H₂I₄NdPr (space group P6̄m2, hexagonal) / r2SCAN+rVV10 shifted to the HSE06 gap / refractive index at 589 nm (E ⊥ c) 2.41 / refractive index at 589 nm for light polarized along c 2.38
CaLi₂Se₄Si (space group I4̄2m, tetragonal) / r2SCAN shifted to the HSE06 gap / refractive index at 589 nm (E ⊥ c) 2.43 / refractive index at 589 nm for light polarized along c 2.39
Cl₂F₄PbRb₂ (space group I4/mmm, tetragonal) / r2SCAN+rVV10 shifted to the HSE06 gap / refractive index at 589 nm (E ⊥ c) 1.51 / refractive index at 589 nm for light polarized along c 1.64
ordered Cs₀.₅Li₀.₅CuCl₂ (space group I222, orthorhombic) / r2SCAN+rVV10 shifted to the HSE06 gap / RI at 589 nm (along a) 1.74 / refractive index at 589 nm for light polarized along b 1.72 / refractive index at 589 nm for light polarized along c 1.75